DFT results

At the DFT (r2SCAN) level, Rh4SrAs3 (P4/mmm, #123) shows a formation energy from the elements of -0.76 eV/atom. According to hybrid DFT (HSE06), InScSe3 (Fddd, #70) has a computed band-gap energy of 1.45 eV. According to DFT (r2SCAN), Ag3SbS4 (I-42m, #121) has a computed band-gap energy of 0.50 eV. According to DFT (r2SCAN), the (112) Pd4Se surface (P-421c, #114) has a ΔE_ads of undissociated H2O at the r²SCAN level of -0.48 eV. According to DFT (r2SCAN), Li18Ta17ReO36 (Cm) has a density ρ of 9.62 g cm⁻³, a formation energy with respect to competing phases of 78 meV per atom and a cohesive energy per atom of 6.31 eV/atom. At the hybrid DFT (HSE06) level, Tb2Pb2O7 (Fd-3m, #227) (remark: 4f levels left out) shows a computed direct gap E_g^dir of 2.32 eV. According to DFT (r2SCAN), the (0001) AlNi8Lu3 surface (P63/mmc, #194) (non-spin-polarized) has a work function Φ of 3.29 eV. According to DFT (r2SCAN), the (101) Ag4TeSe surface (P21, #4) has an ionization potential of 5.38 eV.